DFT results

LDA run on MgZn2C3N6 [C2/m] (remark: doubtful: it includes the strain energy of another functional's geometry) finished: energy of mixing from MgCN2 and ZnCN2 in the R-3m structure = 2.291 meV/atom